Simulation summary

Calculations on a free-standing (011) film of 8 cation layers cut from polar orthorhombic (Pca21) HfO2 (polar axis c, at +3% biaxial strain, bare, faces named by its polarization as cut) with r²SCAN+rVV10 (remark: not checked against measurements; the film left that phase as it relaxed, and what it became depends on the search) yield a mean bond length of O bound to 3 cations (at the polarization's positive face) of 2.17 Å and a mean Bader charge of O bound to 3 cations (at the polarization's positive face) of -1.32 e.